Simulation summary

With LAK on r2SCAN geometries, we obtain for an O atom (bonded to 3 In and 1 Ga; to 2 In and 1 Ga without the defect; 3.25 Å from the defect) at an O vacancy (charge +2; the missing O was bonded to 1 In, 1 Ga and 1 Zn; nearest metals In at 2.2 Å, Zn at 2.7 Å, Ga at 2.8 Å, Zn at 3.0 Å and Zn at 3.2 Å) in a-InGaZnO4 (low density, 5.24 g/cc) (remark: such values missed their lab check; a learned potential made the glass) a ¹⁷O quadrupole coupling constant (C_Q) of 1.40 MHz.